## amorphous SiO2 with 4.1 OH per nm², band of the rock of CH3 bonded to Si (the highest in wavenumber of 3 such; 2 modes per cell) at the reacting site after the step O-H* + SiMe3Cl → O-SiMe2Cl* + CH4, 1.5 nm² cell
DFT (PBEsol) results
remark: not checked against measurements; one small patch, and a learned potential made the glass; the product may have lower forms
absolute IR intensity A per cell (E-field perpendicular to the surface): 33 km/mol